Simulation summary

intrinsic SF on (111) in a disordered face-centred cubic Al$_{0.917}$Mg$_{0.083}$ alloy, unsegregated
functional: RPBE on r2SCAN geometries
remark: the same calculation in r2SCAN missed its lab check
excess energy of the fault per unit area: 117 mJ/m²

CdTe (space group F-43m, no. 216), APB on (110), after shear displacement parallel to the boundary plane, starting from the ideal structure
functional: r2SCAN
remark: not checked against measurements
planar fault energy: 977 mJ/m²

Ge (space group Fd-3m, no. 227), intrinsic-type stacking fault on the (111) plane, n-type, carrier concentration 10×10²⁰ cm⁻³
functional: HSE06 on r2SCAN geometries
remark: not checked against measurements
planar fault energy: 55.1 mJ/m²

I$_{2}$ stacking fault on the (0001) plane of a chemically disordered hcp Ru$_{0.917}$Ti$_{0.083}$ alloy, unsegregated
functional: r2SCAN
remark: this method missed its lab check
excess energy of the fault per unit area: 508 mJ/m²

ScAl$_{3}$ (space group Pm-3m, no. 221), coherent twin boundary with (111) as the twin plane, compressed by 3% perpendicular to the plane, with the work term for that constant stress included
functional: RPBE on r2SCAN geometries
remark: not checked against measurements
planar fault energy: 31.2 mJ/m²

C (space group Fd-3m, no. 227), intrinsic-type stacking fault on the (111) plane, compressed by 3% perpendicular to the plane, with the work term for that constant stress included
functional: LDA on r2SCAN geometries
remark: not checked against measurements
planar fault energy: 521 mJ/m²

Pt (space group Fm-3m, no. 225), intrinsic-type stacking fault on the (111) plane
functional: PBEsol on r2SCAN geometries
planar fault energy: 322 mJ/m²

Si (space group P6$_{3}$/mmc, no. 194), deformation-type intrinsic stacking fault (I2) on (0001)
functional: LDA on r2SCAN geometries
planar fault energy: -63.6 mJ/m²

SiC (space group P6$_{3}$mc, no. 186), (5,2) stacking fault on (0001), polytype 4H (Ramsdell), Zhdanov stacking sequence running towards the Si face
functional: r2SCAN
remark: not checked against measurements
planar fault energy: -0.8 mJ/m²

BAs (space group F-43m), coherent twin boundary on (111), a rotation twin, under 2% compressive biaxial strain in the plane
functional: LDA on r2SCAN geometries
remark: not checked against measurements
planar fault energy: -25.6 mJ/m²

Sc (space group P63/mmc), I2 stacking fault on (0001)
functional: r2SCAN
remark: not checked against measurements
planar fault energy: 193 mJ/m²
unrelaxed fault energy: 205 mJ/m²

I2 stacking fault on (0001) in a random wurtzite Ga0.75In0.25N alloy, unsegregated
functional: PBEsol on r2SCAN geometries
remark: the same calculation in r2SCAN missed its lab check
excess energy of the fault per unit area: 48.0 mJ/m²